DFT results

Task: estimate the PBEsol result for TaWN2 (P-6m2, #187).
Answer: density 15.78 g/cm³, average nearest-neighbor distance ⟨d_NN⟩ 2.191 Å, lattice parameter a 2.886 Å, c-axis lattice parameter 5.729 Å and ⟨d⟩ from the W site to its 6 NNs 2.185 Å